Calculated properties

Ag2HgGeSTe3 (Cm), point defect As_S, 1 of 4 replaced by r2SCAN+rVV10 → energy of substitution 1.23 eV
Co3Pd2Ni3 (P3m1) by DFT (r2SCAN) (remark: doubtful: it includes the strain energy of another functional's geometry) → formation energy per atom 0.08 eV/atom
Na2LaTlI6 (R3), neutral point defect V_Na (site 2 of 2), supercell size: 30 atoms, reference: pure elements by DFT (LDA) (remark: doubtful: it includes the strain energy of another functional's geometry) → formation enthalpy 3.39 eV
MgAlGaHfO6 (R3) by DFT (r2SCAN) → electron band mass 0.42 m0
In3Al3P5As (P1), neutral point defect V_P (site 2 of 5), calculated in a cell of 24 atoms by r2SCAN+rVV10 → calculated largest Eg near the Fermi energy 0.350 eV, calculated HOMO-LUMO gap 0.000 eV
Ba7Ca (Fm-3m), Hf substituting for Ca, 1 in 4 by MS-PBEl (remark: doubtful: it includes the strain energy of another functional's geometry) → energy of substitution 3.34 eV
Ca2AgAl7 (P4mm) by BEEF-vdW → near-Fermi-level density of states (DOS, window half-width ≈ 0.4 eV) 0.261 states/eV per atom
Th3P4-type La3Te4, neutral point defect He_i, calculated in a cell of 28 atoms by DFT (PBEsol) → near-Fermi-level density of states (DOS, window half-width ≈ 0.4 eV) 0.719 states/eV per atom
Ba2Ti3Se8 (C2/m) by DFT (PBEsol) (remark: doubtful: the gap is so narrow that the bands may be inverted) → electron band mass 0.57 m0
Hf2SSe3 (Pmn2_1), atomically thin sheet, 3 monolayers by r2SCAN+D3(BJ) (remark: doubtful) → IP 5.83 eV
Ir3Ni(110) (Pmmm), 6.5 Å thick layer by hybrid DFT (HSE06) → near-Fermi-level density of states (DOS, window half-width ≈ 0.2 eV) 0.910 states/eV per atom
Cu5Ge (R32), point defect Zn_Ge, 1 of 4 replaced by DFT (r2SCAN) → a-axis length 4.447 Å, lattice parameter c 12.59 Å, avg. dopant–NN distance (12 neighbors) 2.561 Å, volume change per atom -0.512 %
BiSbS3 (C2/m), atomically thin sheet, 1-layer slab by PBEsol+D3(BJ) → electron affinity (EA) 4.86 eV
PtNb2S6, neutral point defect V_S (site 1 of 3) in a sheet, calculated in a cell of 27 atoms by DFT (r2SCAN) → thickness between the outermost atoms 3.664 Å, mean outward displacement of first-shell atoms from the defect site 0.058 Å, max. displacement of host atoms 0.114 Å
BaPdAg2In4(10-10) (R-3m), 4.0 Å thick layer by HSEsol → electron work function 3.80 eV
Rb2PdH6 (Fm-3m), neutral point defect Rb_i, supercell size: 36 atoms, reference: pure elements by DFT (r2SCAN) → formation enthalpy 0.50 eV
CaZnPH(11-20) (P6_3mc), 9.9 Å thick layer by BLYP → electron affinity (EA) 2.32 eV
SrCrF5 (C2/c), neutral F interstitial, 28-atom cell, from the pure elements by DFT (r2SCAN) → formation enthalpy -0.76 eV
Sr3Mg3Sn2O (P1) by SevenNet-l3i5 (machine-learned potential) → bulk modulus 25 GPa
Li2BaAs2 (I4/mmm), (100) surface, 11.2 Å film by hybrid DFT (HSE06) → IP 2.87 eV
ZrTi5C6 (C2/m) by r2SCAN+SOC → near-Fermi-level density of states (DOS, window half-width ≈ 0.4 eV) 0.140 states/eV per atom
AlB2-type VB2, point defect Na_V, 1 of 8 replaced by DFT (LDA) → near-Fermi-level density of states (DOS, window half-width ≈ 0.4 eV) 0.356 states/eV per atom
Ba3NiSb2O9 (P-3m1), neutral Ba vacancy (site 1 of 2), 30-atom cell by BEEF-vdW → total spin magnetic moment of the cell 3.957 μB, maximum site-projected spin moment 1.462 μB
CaLaCo4P4 (P4/mmm), neutral point defect B_i, supercell size: 40 atoms, reference: pure elements by DFT (r2SCAN) → formation enthalpy 0.94 eV